Simulation summary

G0W0@HSE06 gives FeO$_3$V (No. 148) (start: HSE06) a G0W0 quasiparticle band gap with an HSE06 starting point of 1.67 eV, a G0W0/HSE06 lowest spin-allowed direct bandgap of 1.85 eV, a CBM exchange splitting (G0W0, HSE06 starting point) of 1.77 eV and an exchange splitting of the valence band maximum from G0W0 on top of HSE06 of 2.06 eV.